DFT results

triclinic C2ONBr [P-1, no. 2] / r²SCAN+rVV10 / formation energy 0.06 eV per atom
tetragonal Ho2CoPa4O14 [P42/mnm, no. 136] / r²SCAN+U / formation energy -3.69 eV per atom
tetragonal KBaGaTe5 [I4/mcm, no. 140] / r²SCAN+rVV10 / formation energy -0.94 eV per atom
tetragonal ScIr4InAs [P4/mmm, no. 123] / DFT-r2SCAN / formation energy -0.27 eV per atom
monoclinic Tl2Cd3PoTe3 [P21/m, no. 11] / r²SCAN+rVV10 / formation energy -0.37 eV per atom
monoclinic K2TlYO4 [P2/m, no. 10] / DFT-r2SCAN / formation energy -2.07 eV per atom
monoclinic Tl2HgSe2 [C2/m, no. 12] / r²SCAN+rVV10 / formation energy -0.30 eV per atom
rhombohedral BaRh2Pb [R-3m, no. 166] / DFT-r2SCAN / formation energy -0.31 eV per atom
RbSrCaCl5 [Ima2] / r²SCAN+rVV10 / formation energy -2.71 eV per atom
CsHf3TlBi4 [P6/mmm], no spin / DFT-r2SCAN / formation energy -0.21 eV per atom
LiCaF3 [R3c] / DFT-r2SCAN / formation energy -3.74 eV per atom
Bi2O3 [P4/nmm] / optB86b-vdW / formation energy -1.24 eV per atom; vs lab value: Bi2O3 (monoclinic, P21/c): formation enthalpy = -574 kJ/mol (298 K)
Co(OH)3 [P21] / r²SCAN+U+rVV10 / formation energy -1.14 eV per atom; vs lab value: Co(OH)3 (phase not stated): formation enthalpy = -171.3 kcal/mol (298 K, precipitated)
monoclinic Y4Ru5Ir3B8 [C2, no. 5] / DFT-PBE / formation energy -0.65 eV per atom
stannite Cu2HgSnTe4 / DFT-r2SCAN / formation energy -0.19 eV per atom
tetragonal Ba3Lu2O5Cl2 [I4/mmm, no. 139] / DFT-HSE06 / formation energy -3.14 eV per atom
tetragonal Li2MnBN4 [I-4, no. 82] / DFT-PBE / formation energy -0.35 eV per atom
tetragonal Ba3BN3 [P4/mmm, no. 123] / DFT-r2SCAN / formation energy -1.01 eV per atom
orthorhombic NaRh2B2 [Fddd, no. 70] / DFT-r2SCAN / formation energy -0.34 eV per atom
hexagonal CsScCl3 [P63/mmc, no. 194] / r²SCAN+U / formation energy -2.28 eV per atom
trigonal Be2(CO3)F2 [P321, no. 150] / r²SCAN+rVV10 / formation energy -2.43 eV per atom
monoclinic Li2Ga7 [C2/m, no. 12] / DFT-r2SCAN / formation energy -0.23 eV per atom
orthorhombic SrDy2O4 [Pnma, no. 62] / DFT-HSE06 / formation energy -3.44 eV per atom
monoclinic SrScCl5 [P21/c, no. 14] / DFT-r2SCAN / formation energy -2.59 eV per atom
Li4Mo3O11 [C2], no spin / DFT-r2SCAN / formation energy -2.22 eV per atom
monoclinic BaLaF5 [C2/c, no. 15] / r²SCAN+rVV10 / formation energy -4.39 eV per atom
triclinic Li2Y2Co15 [P1, no. 1] / DFT-r2SCAN / formation energy -0.02 eV per atom
tetragonal Ag2Zn3ZrF12 [P4/mmm, no. 123] / DFT-r2SCAN / formation energy -2.55 eV per atom
Li2FeS2 [P2/m] / DFT-PBE / formation energy -0.92 eV per atom
monoclinic La2MoO6 [C2/c, no. 15] / DFT-PBE / formation energy -2.89 eV per atom
monoclinic La4I9Br3 [Pm, no. 6] / DFT-PBEsol / formation energy -1.65 eV per atom
MnMoN2 [Pbcm] / DFT-r2SCAN / formation energy -0.64 eV per atom